DFT results

Calculations on the (11-20) surface plane of Ga2Al2NP3 (space group R3m) (7.3 Å thick film) with HISS yield an ionization energy of 6.3 eV. With DFT (PBEsol), we obtain for the (11-20) surface plane of NaScS2 (space group R-3m) (7.4 Å thick film) an ionization energy of 5.2 eV. With DFT (PBEsol), we obtain for the (110) surface plane of GeTe2 (space group I-42d) (16.4 Å thick film) an ionization energy of 4.9 eV. With HSE03+SOC, we obtain for the (001) surface of Sc2GeTe4 (space group P-1) (19.2 Å film) an ionization energy of 5.1 eV. With HISS+SOC, we obtain for the (010) surface plane of fergusonite LuNbO4 (10.8 Å thick film) an ionization energy of 8.9 eV. Calculations on the (100) surface of stishovite (SiO2) (space group P42/mnm) (8.4 Å film) with r2SCAN+D3(BJ) yield an ionization energy of 9.1 eV. Experiment gives SiO2 (amorphous) an ionisation energy of 9.4 eV. With TASK, we obtain for the (101) surface plane of CuAlSe2 (space group P42/m) (16.7 Å thick film) an ionization energy of 5.8 eV. With GAM, we obtain for the (100) surface plane of Pb5SSe2Te2 (space group I4mm) (9.3 Å thick film) an ionization energy of 4.3 eV. With r2SCAN meta-GGA, we obtain for N on the O site (N_O) in a sheet of Sr2ZnO2I2 (sublattice concentration 1/8) an ionization energy of 5.2 eV. Calculations on a sheet of HfPt2Se3Te3 (space group Cm) (2 layers) with optB88-vdW (remark: doubtful) yield an ionization energy of 4.8 eV. Calculations on the (100) surface plane of AgF2 (space group I4/mcm) (8.3 Å thick film) with HSE06 hybrid DFT yield an ionization energy of 8.2 eV. Calculations on the (010) surface of Y2ScN3 (space group Immm) (9.5 Å film) with HSE06 hybrid DFT yield an ionization energy of 3.7 eV. With HSEsol, we obtain for the (10-10) surface plane of ZrGe2O6 (space group P-31m) (12.7 Å thick film) an ionization energy of 8.3 eV. Calculations on the (11-20) surface plane of CsLaTe2 (space group R3m) (9.3 Å thick film) with DFT (PBEsol) yield an ionization energy of 4.3 eV. Calculations on the (110) surface plane of Mg2Sc2MnS6 (space group C2/m) (5.2 Å thick film) with r2SCAN meta-GGA yield an ionization energy of 5.2 eV. With DFT (PBEsol), we obtain for the (010) surface plane of Ga3N2P (space group Cmc21) (8.8 Å thick film) an ionization energy of 5.5 eV. With r2SCAN meta-GGA, we obtain for the (10-10) surface plane of CsKNa2Te2 (space group P-3m1) (9.3 Å thick film) an ionization energy of 4.0 eV. Calculations on the (10-11) surface plane of Hf2CN4 (space group P-3m1) (8.5 Å thick film) with HSE06 hybrid DFT yield an ionization energy of 6.2 eV. Calculations on the (11-20) surface plane of LaPtBi (space group P63mc) (4.7 Å thick film) with r2SCAN meta-GGA yield an ionization energy of 3.9 eV. Calculations on the (101) surface of LaRhAsF (space group P4/nmm) (7.3 Å film) with DFT (PBEsol) yield an ionization energy of 2.7 eV. With DFT-LDA, we obtain for a (100)-oriented slab of K2NaScF6 (thickness ≈ 12 Å, Cl substituted for the outermost F) an ionization energy of 7.7 eV. With r2SCAN meta-GGA, we obtain for the (010) surface of Bi2InS4I (space group C2/m) (7.9 Å film) an ionization energy of 6.4 eV. Calculations on the (001) surface plane of Ba2Si (space group Pnma) (14.9 Å thick film) with r2SCAN meta-GGA yield an ionization energy of 2.0 eV. With HSE12s, we obtain for the (100) surface plane of MgCd4S3Te2 (space group I-4m2) (8.6 Å thick film) an ionization energy of 5.9 eV. Calculations on the (110) surface plane of YTaO4 (space group I41md) (7.3 Å thick film) with HSE06 hybrid DFT yield an ionization energy of 8.2 eV. Calculations on a 2D sheet of NbSe2Cl2 (space group P-1) (1L) with DFT-LDA yield an ionization energy of 5.4 eV. With HSE06 hybrid DFT, we obtain for the (110) surface plane of Pb2Sn2SSe3 (space group P4mm) (14.9 Å thick film) an ionization energy of 4.2 eV. Calculations on the (001) surface plane of α-AgVO3 (10.6 Å thick film) with DFT (PBEsol) yield an ionization energy of 7.0 eV. Calculations on a 2D sheet of ordered Hf0.5Zr0.5S2 (space group C2/m) (1L) with r2SCAN+rVV10 yield an ionization energy of 6.8 eV. With BEEF-vdW, we obtain for the (11-20) surface plane of Tl2MnSnCl6 (space group R-3) (11.1 Å thick film) (remark: not the ground state) an ionization energy of 5.7 eV. Calculations on the (11-20) surface of Rb2K2CdP2 (space group R-3m) (5.8 Å film) with SG4 yield an ionization energy of 1.8 eV. Calculations on a 2D sheet of Sb2SeTe2 (space group P21/m) (1L) with DFT-LDA yield an ionization energy of 5.3 eV.